Q: What does DFT-r2SCAN give for Ir2Pt2Cu3 in No. 12?
A: The formation energy from the elements is 0.0 eV/atom.

Task: estimate the DFT-HSE06 result for Cs3InF6 in No. 139.
Answer: threshold energy for strong absorption (10 per micrometer) 8.162 eV, reflectance R at λ = 589 nm 3.559 %, real refractive index (589 nm) 1.465, imaginary refractive index (589 nm) 0.000, real refractive index (193 nm) 1.580 and imaginary refractive index (193 nm) 0.000

Q: What does HSE12s give for HfPtS2Se2 in Cm?
A: The computed minimum direct energy gap is 1.472 eV.

Task: estimate the DFT-HSE06 result for Mg2AgAlTe4 in No. 121 ((100) in-plane biaxial strain of -1%).
Answer: computed E_gap 2.6 eV